Computed values

Q: What does r2SCAN+rVV10 give for a free-standing (011) film of 8 cation layers cut from monoclinic (P21/c) HfO2 (at -1.5% biaxial strain, bare) (remark: not checked against measurements; the k-mesh can miss a band edge)?
A: The average ionization potential of the two surfaces is 7.01 eV, the mean of the top- and bottom-surface EAs is 2.44 eV and the calculated Eg (counting any surface states) is 4.6 eV.